DFT results

When ScNbV2P2 in I4mm is calculated with r2SCAN, the mass density is 5.704 g/cm³, the avg. NN distance rNN is 2.538 Å, the a-axis length is 3.600 Å, the lattice parameter c is 13.55 Å and the ⟨d⟩ from the Nb site to its 13 NNs is 2.918 Å. We ran HSE06 on Mg2GeO4 in Fd-3m (-1.5% uniaxial strain along [001]) and found that its mass density is 4.414 g/cm³, its avg. NN distance rNN is 1.853 Å, its shortest Ge–X distance (X in the first shell) is 1.776 Å, its maximum first-shell Ge–neighbour separation r_max is 1.776 Å and its mean transverse normal strain is 0.446 %. In experiments on unstrained Mg2GeO4 (spinel, Fd-3m), the density is 4.389 g/cm³ (single crystal, 298 K). We ran r2SCAN on HgAg2SiO4 in Pmn2_1, orthorhombic and found that its mass density is 7.387 g/cm³, its avg. NN distance rNN is 1.867 Å, its a-axis length is 6.470 Å, its b is 6.421 Å, its lattice parameter c is 5.502 Å and its mean radius of the first coordination shell around the oxygen site is 1.640 Å. When Cr2Ru3Ir3 in Fmmm is calculated with r2SCAN (remark: doubtful), the mass density is 14.95 g/cm³, the avg. NN distance rNN is 2.678 Å, the a-axis length is 7.563 Å, the b is 7.586 Å, the lattice parameter c is 7.620 Å and the mean bond length at the Ir site for 12-fold coordination is 2.683 Å. We ran r2SCAN on MgCaS2 in P4/mmm, tetragonal and found that its mass density is 2.590 g/cm³, its avg. NN distance rNN is 2.741 Å, its a-axis length is 3.877 Å, its lattice parameter c is 5.482 Å and its shortest Mg nearest-neighbor distance is 2.741 Å. When MgSr2Al7 in P-4m2 is calculated with r2SCAN, the mass density is 2.825 g/cm³, the avg. NN distance rNN is 2.815 Å, the a-axis length is 4.458 Å, the lattice parameter c is 11.49 Å and the ⟨d⟩ from the Sr site to its 16 NNs is 3.524 Å. When MgCdCu in P4/nmm is calculated with r2SCAN, the mass density is 6.387 g/cm³, the avg. NN distance rNN is 2.741 Å, the a-axis length is 3.147 Å, the lattice parameter c is 10.52 Å and the ⟨d⟩ from the Cd site to its 14 NNs is 3.198 Å. When Y2TeSeF2 in C2/m, monoclinic is calculated with r2SCAN, the mass density is 5.127 g/cm³, the avg. NN distance rNN is 2.635 Å, the a-axis length is 18.96 Å, the b is 4.099 Å, the lattice parameter c is 7.107 Å and the lattice angle β of the conventional cell is 97.74 deg.